Calculated properties

- PuCa<sub>2</sub>O<sub>4</sub> in No. 55: r2SCAN cell volume per atom 14.3 Å³ per atom
- NbFeSr<sub>2</sub>O<sub>6</sub> in No. 123: r²SCAN+U cell volume per atom 12.7 Å³ per atom